HISS predicts that W on Ga's site near the interface of amorphous Al2O3 on β-Ga2O3(-201) (0.3 Å from interface 1 on the β-Ga2O3 side) (remark: one site in one model; shallow levels aren't counted) has a ground-state charge q at the p-type limit (EF = VBM) of β-Ga2O3 of 3 e and a lowest-formation-energy charge state, EF at CBM of β-Ga2O3 of 1 e.